First-principles data

2H-niobium(IV) selenide (P6₃/mmc) / rev-vdW-DF2 / density of states within about 0.4 eV of the Fermi level 0.735 states/eV per atom
Cr₈N (P4₂/mnm), neutral vacancy on the nitrogen sublattice (V_N), cell size N_atoms = 36 / GGA-PBEsol (remark: doubtful: the cells may be in different spin or electronic states, so their differences needn't come from the stated change) / density of states within about 0.4 eV of the Fermi level 0.815 states/eV per atom
TaW3S5Se3 (P1) / GAM / density of states within about 0.4 eV of the Fermi level 0.269 states/eV per atom
TlMnVBr₆ (P312), neutral hydrogen interstitial defect (Hᵢ), cell size N_atoms = 27 / DFT-LDA / density of states within about 0.4 eV of the Fermi level 0.429 states/eV per atom / spin polarisation near the Fermi level 99.81 % / net spin moment of the cell 22 μB / largest spin moment on one atom 4.325 μB